Si self-diffusion along the Σ5 (210)[001] symmetric tilt grain boundary in diamond-cubic Si, charge 0
functional: GGA-PBEsol
remark: not checked against measurements; not relaxed in its magnetic state
activation energy in the easiest direction minus the bulk value: -0.82 eV

Cu2O (cuprous oxide) (Pn-3m, cubic), N_{O}, spin magnetic moments of 1 and 0 μB in charge states 0 and -1, respectively
functional: r²SCAN
remark: such values missed their lab check
FWHM at 0 K of the luminescence from electron capture by a centre of charge 0: 0.12 eV
FWHM at 0 K of the luminescence from hole capture by a centre of charge -1: 0.12 eV

LiTaO3 (R3c), cleavage on the (10-11) plane, LiNbO3-type structure, a corrugated cut whose sides interlock by 0.60 Å, with O outermost on both sides
functional: r²SCAN
remark: this cut was chosen for its relaxed work, and a flat one may break fewer bonds
surface broken bond density D_b: 32.2 per nm²

Mg3CdTe4 (P-43m, cubic), Pb_{Cd}, ordered alloy
functional: DD-RSH-CAM
FWHM at 300 K of the luminescence from electron capture by a centre of charge +1: 0.30 eV